monoclinic HfO₂, C interstitial defect (Cᵢ), net spin 0 μB at charge +4 and 1 μB at charge +3, in a metastable form at charge +4 / r2SCAN meta-GGA (remark: one charge is never the lowest (negative U); the host also self-traps holes; such barriers missed their lab check, and real ones can be far lower) / classical activation energy for hole capture at charge +3, from the CC diagram 0.02 eV / Eb (Marcus), hole capture, q = +3 0.01 eV
InGaZnO₄ [P2/m], Si–vacancy defect pair (Si_Ga–Va_O), with its cations ordered, on the O site with 2 Ga + 2 Zn neighbours at a mean 1.99 Å, net spin 1 μB at charge +2 and 0 μB at charge +1, in a metastable form at charge +2 / DD-r2SCAN (remark: one charge is never the lowest (negative U); the pair isn't bound at some charges; from an extrapolated curve; such barriers missed their lab check, and real ones can be far lower) / classical barrier for electron capture at charge state +2 (configuration-coordinate diagram) 0.06 eV
c-Si, substitutional Mo (Mo_Si), net spin 2 μB at charge 0 and 1 μB at charge -1 / DD-r2SCAN (remark: such barriers missed their lab check, and real ones can be far lower) / classical barrier for electron capture at charge state 0 (configuration-coordinate diagram) 0.00 eV / nonradiative electron capture barrier in the Marcus approximation, charge state 0 before capture 0.00 eV
beta-Si₃N₄, Rh on the Si site (Rh_Si), net spin 0 μB at charge -3 and 1 μB at charge -4 / HISS (remark: one charge is never the lowest (negative U); the spin is unsure; an unsure charge correction; such barriers missed their lab check, and real ones can be far lower) / classical barrier for electron capture at charge state -3 (configuration-coordinate diagram) 0.04 eV / nonradiative electron capture barrier in the Marcus approximation, charge state -3 before capture 0.02 eV
wurtzite GaN [P63mc], interstitial O, net spin 1 μB at charge -1 and 0 μB at charge -2, in a metastable form at charge -2 / r2SCAN meta-GGA (remark: one charge is never the lowest (negative U); from an extrapolated curve; such barriers missed their lab check, and real ones can be far lower) / classical activation energy for hole capture at charge -2, from the CC diagram 0.63 eV
4H-SiC [P63mc], interstitial Pt, net spin 1 μB at charge +1 and 0 μB at charge 0 / HISS (remark: such barriers missed their lab check, and real ones can be far lower) / classical barrier for electron capture at charge state +1 (configuration-coordinate diagram) 0.94 eV / nonradiative electron capture barrier in the Marcus approximation, charge state +1 before capture 0.90 eV / Eb (Marcus), hole capture, q = 0 0.15 eV
alpha-quartz SiO₂ [P3₂21], C on the Si site (C_Si), net spin 1 μB at charge +1 and 0 μB at charge 0 / HSE06 hybrid DFT (remark: one vibration describes it poorly; from an extrapolated curve; such barriers missed their lab check, and real ones can be far lower) / classical activation energy for hole capture at charge 0, from the CC diagram 0.51 eV / Eb (Marcus), hole capture, q = 0 0.29 eV
α-Al2O3 [R-3c], interstitial C, net spin 0 μB at charge +4 and 1 μB at charge +3, in a metastable form at charge +3 / HSE06 hybrid DFT (remark: the same atoms are lower as another defect; an unsure charge correction; such barriers missed their lab check, and real ones can be far lower) / classical activation energy for hole capture at charge +3, from the CC diagram 2.39 eV